First-principles data

crystal  symmetry  case  functional  remark  interaction energy of the pair (negative for attraction) [eV]
Mn₈Al₇As  I4/mmm, no. 139  near pair  r2SCAN  doubtful  -0.293
PdSi₇O₁₆  P1, no. 1  far configuration  r2SCAN  doubtful: the cells may differ in a second way, such as a distortion that only some of them made, so their differences needn't come from the stated change  -0.301